Simulation summary

| Crystal | Space group | Method | Result |
|---|---|---|---|
| LiC5H3O4N2·H2O | P1 | r2SCAN+rVV10 | 45 component of the elastic stiffness tensor in Voigt notation 9.5 GPa; 46 component of the elastic stiffness tensor in Voigt notation 4.8 GPa; 56 component of the elastic stiffness tensor in Voigt notation 3.3 GPa |
| orthorhombic Rh3BiTe | Pmc21 | r2SCAN meta-GGA | ε2 at 3 eV excluding the intraband (Drude) term 13; ε2 at 5 eV excluding the intraband (Drude) term 7.4 |
| hexagonal Ca3IrN3 | P63/m | r2SCAN meta-GGA | computed E_gap 0.00 eV |
| trigonal Ca2IrC2 | P-3m1 | r2SCAN meta-GGA | computed band gap in the presence of spin-orbit coupling 0.00 eV |
| HfZr2NbZn8 | R3m | r2SCAN meta-GGA | plasma energy 2.93 eV; root-mean-square Fermi velocity 3.61 ×10⁵ m/s; ρ·λ 21.8 ×10⁻¹⁶ Ω m²; minimum plasma frequency 1.96 eV; maximum plasma energy ħω_p 3.32 eV; product of bulk resistivity and mean free path (ρ0λ) along the optimal axis 17.1 ×10⁻¹⁶ Ω m² |
| WNi5Zn4 | P4/mmm | r2SCAN meta-GGA | electronic density of states N(EF) with SO coupling 0.40 per eV per atom; atomisation energy per atom including spin-orbit effects 3.82 eV atom⁻¹ |
| DyCuSi | P63/mmc | r2SCAN meta-GGA | avg. Bader charge (Dy) 1.63 e; avg. Bader charge (Cu) -0.60 e; avg. Bader charge (Si) -1.03 e |
| orthorhombic Y11Co4Zn9 | Cmmm | r2SCAN meta-GGA | net magnetization 0.034 T; spin polarization ratio at the Fermi level 6 % |
| orthorhombic LaCo2Si | Cmcm | r2SCAN meta-GGA | G 46.9 GPa; elastic modulus 122 GPa; Poisson's ratio (μ) 0.30; ρ 6.90 g/cm3; bulk modulus B 104 GPa; A^U 0.35 |
| triclinic C7H5AlCl2O2 | P-1 | r2SCAN+rVV10 shifted to the HSE06 gap | absorption threshold for vertical transitions at α = 1 μm⁻¹ 4.13 eV; computed absorption onset relative to the band gap 0.04 eV; absorption threshold for vertical transitions at α = 10 μm⁻¹ 4.15 eV; α_direct at λ = 589 nm 0.00 per μm; theoretical maximum power conversion efficiency of a 0.5 μm thick solar cell from direct absorption 0.0 % |
| monoclinic Ba2In3Ge2 | C2/m | r2SCAN meta-GGA | K0 34 GPa |
| rhombohedral K2Zr(BO3)2 | R-3m | r2SCAN meta-GGA | electron occupation of the 3p subshell per potassium atom 6.0; band center ε_3p − E_VBM of occupied K states -11.96 eV; electron occupation of the 4d subshell per zirconium atom 1.8; band center ε_4d − E_VBM of occupied Zr states -3.95 eV; electron occupation of the 2p subshell per boron atom 1.0; band center ε_2p − E_VBM of occupied B states -4.59 eV |
| C4H9NOS2 | P-1 | r2SCAN + SOC | magnitude of the valence-band spin splitting 0.00 meV; valence-band spin-splitting coefficient α 0.00 eV Å; conduction band spin-splitting energy 0.00 meV; coefficient α of the linear-in-k spin splitting in the conduction band 0.00 eV Å |
| trigonal Rb3SrZn2F9 | P-3m1 | r2SCAN meta-GGA | in-plane electron effective mass m*ab 0.49 mₑ; c-axis electron effective mass 0.54 mₑ |
| monoclinic Pd2Zn3Al | C2/c | r2SCAN meta-GGA | real part of the dielectric function at 633 nm -8.0; imaginary part of the dielectric constant at a wavelength of 633 nm 14 |
| C8H11ClCuN2O3S | P-1 | r2SCAN+rVV10 | average atomic basin volume of nitrogen from Bader analysis 11.3 Å³; average atomic basin volume of hydrogen from Bader analysis 5.5 Å³; average atomic basin volume of copper from Bader analysis 10.5 Å³; average atomic basin volume of carbon from Bader analysis 9.7 Å³; average atomic basin volume of oxygen from Bader analysis 16.6 Å³; average atomic basin volume of sulfur from Bader analysis 5.1 Å³ |